Calculated properties

Compound; Symmetry; Theory; Result
Y4SnSe2S; Imma, #74; r2SCAN+rVV10; "closest Y–S contact distance 2.84 Å; closest Y–Se contact distance 2.88 Å; closest Y–Sn contact distance 2.94 Å"
YSc2ZnO; P4/mmm, #123; r2SCAN meta-GGA; "principal EFG component Vzz at the Zn site 1.34 ×10²¹ V/m²; asymmetry parameter η of the Zn EFG tensor 0.00; magnitude of e²qQ/h at the Zn site 3.95 MHz; position of the highest-frequency peak in the zinc NQR spectrum 1.19 MHz; principal EFG component Vzz at the O site -0.95 ×10²¹ V/m²; asymmetry parameter η of the O EFG tensor 0.00"
C10H9FN2O4; P-1; r2SCAN+rVV10; "principal EFG component Vzz at the F site 28.0 ×10²¹ V/m²; asymmetry parameter η of the F EFG tensor 0.26"
Sr3Pt3Ga; C2/m, #12; r2SCAN meta-GGA; heat of formation -0.90 eV per atom